First-principles data

interstitial oxygen near the Al₂O₃/Ge(001) heterointerface, 1.5 Å into the Ge from interface 2, the lower (001) face of Ge against Al2O3, bonded to 2 Ge at charge 0, bonded to 1 Al + 2 Ge at charge -2; HSE06 (remark: one site in one model; one charge is only metastable; not converged with the cell's size; this method missed its lab check; includes rebonding); vertical level above valence band of Ge (charge -1 to 0) -0.12 eV; relaxation energy after the vertical transition (charge -1 to 0) 1.36 eV; mass-weighted displacement ΔQ between the charge states (0/-1) 12.4 amu^½ Å
a Ge vacancy near the interface of HfO2 on Ge(001), 4.7 Å into the Ge from interface 1, the upper (001) face of Ge against HfO2, at a site bonded to 4 Ge; HSE06 (remark: one site in one model; not converged with the cell's size; this method missed its lab check); vertical level above valence band of Ge (charge -1 to -2) 0.30 eV; relaxation energy after the vertical transition (charge -1 to -2) 0.13 eV; vertical level above valence band of Ge (charge -2 to -1) 0.07 eV; relaxation energy after the vertical transition (charge -2 to -1) 0.10 eV; mass-weighted displacement ΔQ between the charge states (-1/-2) 2.7 amu^½ Å